{"formula": "(010)-oriented Ta2W4Mo surface", "sg": "Cm", "case": "9.0 Å thick layer", "xc": "r2SCAN+SOC", "remark": "doubtful: it includes the strain energy of another functional's geometry", "surface energy σ [J m-2]": 3.28}
{"formula": "InAuSb2", "sg": "P3m1", "case": "(11-20) surface, 6.4 Å film", "xc": "PBEsol+D3(BJ)", "electron affinity (EA) [eV]": 4.45}